Simulation summary

Compound, Symmetry, Case, Method, Remark, Density of states N(E) averaged over approximately EF ± 0.2 eV [states/eV per atom]
Ca₂YAu₃, Cmmm, -, DFT (LDA), -, 0.610
MgTiZn₂, -, "(110) slab, ca. 9 Å thick, outermost magnesium exchanged for cadmium", HISS, -, 0.320
IrB₃(112̄0) slab, P6₃/mmc, film thickness 7.3 Å, DFT (LDA), -, 0.452
ZrTi₂SnSe₈, C2/m, "2D form, 1L", r2SCAN+D3(BJ), -, 0.108
La2PdGa, P4/mmm, -, DFT (LDA), doubtful, 0.670
La2Pd4InAl, P-3m1, "(10-10) surface, 11.7 Å film", DFT-HSE06, doubtful, 0.472
LiO3, Imm2, "(010) surface, 12.4 Å film", HISS, -, 0.135
Ti2NiAs, P21/m, "(010) surface, 3.6 Å film", DFT-r2SCAN, -, 1.285
Sc₂Hf₃N₄, P3̄m1, -, WC, -, 0.336
BaAl₂Sn₂(100) slab, I4/mmm, film thickness 9.3 Å, TASK, doubtful, 0.346
Sr₂Pt₂GaAl(110) slab, Ibam, film thickness 11.4 Å, DFT-HSE06, -, 0.478
Zr₃NbGa₂C₂, P3m1, -, DFT-HSE06, -, 0.280